{"formula": "PtRhCu₂", "sg": "#119", "xc": "GGA-PBEsol", "formation energy from the elements [eV atom⁻¹]": 0.01}
{"formula": "Sr₄S₃O", "sg": "#221", "xc": "LAK", "remark": "doubtful: it includes the strain energy of another functional's geometry", "formation energy from the elements [eV atom⁻¹]": -2.45}
{"formula": "TiNbCP", "sg": "#123", "xc": "r2SCAN+D3(BJ)", "formation energy from the elements [eV atom⁻¹]": -0.69}
{"formula": "Zr₂VCN₂", "sg": "#156", "xc": "r2SCAN+rVV10", "formation energy from the elements [eV atom⁻¹]": -1.46}
{"formula": "TaMoCN", "sg": "#156", "xc": "GGA-PBEsol", "formation energy from the elements [eV atom⁻¹]": -0.54}
{"formula": "L12 Pt3Zn", "sg": "Pm-3m", "xc": "PET-OMat-S (machine-learned potential)", "formation energy from the elements [eV atom⁻¹]": -0.33}
{"formula": "WMoC2", "sg": "Imm2", "xc": "SevenNet-0 (machine-learned potential)", "formation energy from the elements [eV atom⁻¹]": -0.09}
{"formula": "defect chalcopyrite ZnAl₂Se₄", "xc": "DFT-LDA", "remark": "doubtful: it includes the strain energy of another functional's geometry", "formation energy from the elements [eV atom⁻¹]": -0.80}